DFT results

CuMn2GeS4 (I-42m) was studied in r2SCAN, where its plasma frequency equals 0.46 eV, its rms Fermi velocity equals 2.08 ×10⁵ m/s, its resistivity times mean free path equals 559 ×10⁻¹⁶ Ω m², its lowest plasma frequency equals 0.43 eV, its highest plasma frequency equals 0.47 eV and its resistivity times mean free path along best axis equals 557 ×10⁻¹⁶ Ω m².
Within r²SCAN+rVV10, C4H14N2O16Se6Zn2 (P-1, #2) is found to have a quadrupole coupling size (Zn) of 5.55 MHz and a highest NQR line (Zn) of 1.59 MHz.